First-principles data

Within DFT-r2SCAN, Pd₉CrHf₂ (P4/mmm) is found to have a calculated VBM–CBM gap of 0.00 eV. Within DFT-r2SCAN, RbRhUS3 (Cmcm) is found to have a magnitude of m_s(U) with SOC of 1.24 μ_B. CaMgPt2Ga4 (Amm2) was studied in DFT-r2SCAN, where its Im ε_inter at ħω = 3 eV equals 11 and its Im ε_inter at ħω = 5 eV equals 6.8. Within r²SCAN+rVV10, C₁₄H₁₄N₂NiO₅S₂ (P1̄) is found to have an elastic tensor component C45 of -2.7 GPa, an elastic tensor component C46 of 0.1 GPa and an elastic tensor component C56 of 0.9 GPa. AlIn₅Ca (P4/mmm) was studied in DFT-r2SCAN, where its spectral reflectance R(λ) at 450 nm equals 71 %, its spectral reflectance R(λ) at 550 nm equals 72 %, its spectral reflectance R(λ) at 633 nm equals 79 % and its spectral reflectance R(λ) at 650 nm equals 80 %. MoSr₂Na₂O₆ (C2/m) was studied in DFT-r2SCAN, where its electron density-of-states effective mass equals 2.3 m_e, its N_c at 300 K equals 8.9e+19 cm⁻³, its splitting between the lowest and second-lowest conduction bands equals 0.19 eV, its m_h equals 8.3 m_e, its valence band DOS mass equals 10 m_e and its effective density of states at the valence band edge at 300 K equals 8e+20 cm⁻³. Within r²SCAN+rVV10 shifted to the HSE06 gap, C17H11N5O2 (P-1) is found to have a long-wavelength refractive index of 2.11, an ion-clamped dielectric constant of 4.44, a n at 589 nm of 2.56, a static electronic birefringence of 1.083, an optical birefringence at 589 nm of 1.985 and a direct-transition absorption onset at α = 1 × 10⁴ cm⁻¹ of 2.30 eV. Within r²SCAN shifted to the HSE06 gap, GdLa₂B₁₀O₁₉ (C2) is found to have a long-wavelength refractive index of 1.73, an ion-clamped dielectric constant of 2.99, a n at 589 nm of 1.75, a static electronic birefringence of 0.050, an optical birefringence at 589 nm of 0.053 and an Abbe number of 53.